Calculated properties

PET-MAD-S 1.6 (machine-learned potential) predicts that Cs<sub>2</sub>SrSn<sub>2</sub>Se<sub>3</sub>S in Cm has a K<sub>0</sub> of 21 GPa.
hybrid DFT (HSE06) gives TaMnFeSn in F-43m a K<sub>0</sub> of 235 GPa.
MACE-MPA-0 (machine-learned potential) predicts that MgAu<sub>5</sub>As in P4/mmm has a K<sub>0</sub> of 91 GPa.
DFT (PBEsol) predicts that In<sub>2</sub>Si<sub>2</sub>O<sub>7</sub> in C2/m has a K<sub>0</sub> of 162 GPa.
MACE-MPA-0 (machine-learned potential) gives PtAuAg<sub>2</sub> in R3m a K<sub>0</sub> of 128 GPa.
DFT (PBEsol) gives Zr2NbVN4 in Pmm2 a K<sub>0</sub> of 288 GPa.
SG4 gives tetragonal AuNi<sub>2</sub>MgN in P4/mmm a K<sub>0</sub> of 172 GPa.
DFT (PBEsol) predicts that Sr3YO in Pm-3m has a K<sub>0</sub> of 31 GPa.
DFT (PBEsol) gives Cs<sub>2</sub>K<sub>2</sub>OI<sub>2</sub> in I4/mmm a K<sub>0</sub> of 13 GPa.
hybrid DFT (HSE06) gives ZrRuFeGe in F-43m a K<sub>0</sub> of 216 GPa.
HISS gives TaW<sub>3</sub> in Immm a K<sub>0</sub> of 311 GPa.
DFT (PBEsol) predicts that Ti<sub>2</sub>VC<sub>2</sub> in R-3m has a K<sub>0</sub> of 178 GPa.
DFT (PBEsol) gives InAl<sub>3</sub>P<sub>2</sub>Bi<sub>2</sub> in Amm2 a K<sub>0</sub> of 56 GPa.
PET-OMAD-S (machine-learned potential) gives In<sub>4</sub>Ga<sub>2</sub>N<sub>3</sub>As<sub>3</sub> in P3m1 a K<sub>0</sub> of 80 GPa.
DFT (PBEsol) gives In<sub>5</sub>AlSb<sub>6</sub> in R3 a K<sub>0</sub> of 44 GPa.
DFT (PBEsol) gives TiGaAl in P4/nmm a K<sub>0</sub> of 112 GPa.
DFT-LDA predicts that ordered Mg<sub>0.8</sub>Hg<sub>0.2</sub>O in I4/m has a K<sub>0</sub> of 160 GPa.
SevenNet-l3i5 (machine-learned potential) predicts that hexagonal NbWTa<sub>2</sub>P<sub>4</sub> in P-6m2 has a K<sub>0</sub> of 226 GPa.
When CuGaTe2 (I-42d) is measured, the bulk modulus is 44 GPa (chalcopyrite). PET-OMAD-S (machine-learned potential) predicts that chalcopyrite CuGaTe<sub>2</sub> has a K<sub>0</sub> of 53 GPa.
PET-OMat-S+D3(BJ) (machine-learned potential) predicts that Li<sub>2</sub>YLuSeS<sub>3</sub> in Pm has a K<sub>0</sub> of 55 GPa.
DFT (PBEsol) predicts that ZnCdGeSiAs<sub>4</sub> in I-4 has a K<sub>0</sub> of 66 GPa.
DFT (PBEsol) predicts that Sn<sub>3</sub>Ge<sub>2</sub>C in I-4m2 has a K<sub>0</sub> of 67 GPa.
PET-MAD-S 1.6 (machine-learned potential) predicts that In2Pb in C2/m has a K<sub>0</sub> of 43 GPa.
SevenNet-l3i5 (machine-learned potential) predicts that SrAu<sub>2</sub>AgAl<sub>2</sub> in P-3m1 has a K<sub>0</sub> of 61 GPa.
PET-OMAD-S (machine-learned potential) predicts that TiTaNbAl in F-43m has a K<sub>0</sub> of 145 GPa.
PET-OMAD-S (machine-learned potential) predicts that HfWC in P31m has a K<sub>0</sub> of 243 GPa.
DFT (PBEsol) predicts that ordered Zr<sub>0.5</sub>Ti<sub>0.5</sub>Ta<sub>5</sub> in C2/m has a K<sub>0</sub> of 183 GPa.
DFT (PBEsol) gives Y<sub>4</sub>CuZn<sub>2</sub>Al in R-3m a K<sub>0</sub> of 69 GPa.
DFT (PBEsol) predicts that In<sub>3</sub>GaAl<sub>3</sub>P<sub>7</sub> in R3m has a K<sub>0</sub> of 77 GPa.
hybrid DFT (HSE06) gives NiRh<sub>3</sub>Al<sub>8</sub> in Pm-3m a K<sub>0</sub> of 130 GPa.
optPBE-vdW predicts that CaPb3F8 in Pm-3m has a K<sub>0</sub> of 71 GPa.
DFT (PBEsol) gives RhIn<sub>2</sub> in P4/mmm a K<sub>0</sub> of 110 GPa.